Within DFT-r2SCAN, the (101̄4) surface plane of rhombohedral Sc₂AsS [R3̄m, rhombohedral] (Sc₂AsS-terminated, with Sc₂AsS beneath) is found to have a scalar surface stress ½ Tr f (positive if tensile) of 1.9 N/m.